Calculated properties

| formula | case | functional | remark | ΔE relative to on-surface F [eV] |
|---|---|---|---|---|
| subsurface interstitial F under the Mo(111) surface | the most weakly bound atom of an adsorbed layer of 5.8 F atoms/nm² (3 per cell), with the others left on the surface, most stable site up to 2.15 Å deep | RPBE on rescaled rev-vdW-DF2 geometries | the same calculation in rev-vdW-DF2 missed its lab check on pure metals; reference state: metastable, as a structure with another adatom moved lies lower | 5.62 |
| F in a subsurface interstitial site of stepped Rh(211) | adsorbate density 5.6 F nm⁻² (4/cell), lowest-energy position of the weakest-bound atom for depths from 2.15 to 4.3 Å, remaining adsorbates on the surface | BEEF-vdW on rescaled rev-vdW-DF2 geometries | the same calculation in rev-vdW-DF2 missed its lab check on pure metals | 4.46 |
| subsurface F_i in PtSi(011) (Si termination) | b < a < c setting, least strongly bound F of an adlayer of 10.1 nm⁻² (8/cell), others kept on the surface, lowest-energy site at 2.37 to 4.73 Å depth | RPBE on rescaled rev-vdW-DF2 geometries | the same calculation in rev-vdW-DF2 missed its lab check on pure metals; the layer reconstructs the surface, and other reconstructions may be lower; metastable, as a structure with a displaced host atom lies lower; reference state: metastable, as a structure with a displaced host atom lies lower | 3.87 |
| interstitially dissolved F in the subsurface region of RuAl(110) terminated by Al and Ru | adsorbate density 5.3 F nm⁻² (4/cell), lowest-energy position of the weakest-bound atom for depths from 2.15 to 4.3 Å, remaining adsorbates on the surface | RPBE on rescaled rev-vdW-DF2 geometries | the same calculation in rev-vdW-DF2 missed its lab check on pure metals; metastable, as a structure with a displaced host atom lies over 1 eV lower | 3.89 |
| interstitially dissolved F in the subsurface region of CoSi(100) terminated by Co and Si | F areal density 1.3 nm⁻², energetically preferred site between 2.15 and 4.3 Å deep | RPBE on rescaled rev-vdW-DF2 geometries | the same calculation in rev-vdW-DF2 missed its lab check on pure metals | 5.92 |
| subsurface interstitial F under the Si-terminated Mo3Si(110) surface | the most weakly bound atom of an adsorbed layer of 4.4 F atoms/nm² (3 per cell), with the others left on the surface, most stable site up to 2.15 Å deep | BEEF-vdW on rescaled rev-vdW-DF2 geometries | the same calculation in rev-vdW-DF2 missed its lab check on pure metals | 5.18 |
| subsurface interstitial F under the Al/Ir-terminated IrAl(110) surface | the most weakly bound atom of an adsorbed layer of 5.9 F atoms/nm² (3 per cell), with the others left on the surface, most stable site up to 2.15 Å deep | RPBE on rescaled rev-vdW-DF2 geometries | the same calculation in rev-vdW-DF2 missed its lab check on pure metals; a whole plane shifted sideways, so it may depend on the slab's size | 5.21 |
| interstitially dissolved F in the subsurface region of TiSi(210) terminated by Si and Ti | axes b < c < a, the most weakly bound atom of an adsorbed layer of 5.1 F atoms/nm² (5 per cell), with the others left on the surface, most stable site 2.15 to 4.3 Å deep | rev-vdW-DF2 | this method missed its lab check on pure metals | 2.35 |